{"formula": "La₂FeAlO₆ (lanthanum iron aluminum oxide)", "sg": "P4/mmm", "xc": "MACE-MPA-0 (machine-learned potential)", "elastic constant C44 [GPa]": 107.1, "Poisson's ratio from the Hill-averaged bulk and shear moduli": 0.258, "polycrystalline longitudinal sound velocity [km s⁻¹]": 6.970, "aggregate shear-wave velocity VS [km s⁻¹]": 3.983, "elastic Debye temperature θD [K]": 581.0}
{"formula": "LiScS₂ (lithium scandium sulfide)", "sg": "R3m", "xc": "PET-OMat-S (machine-learned potential)", "mean atomic volume [Å3/atom]": 23.4}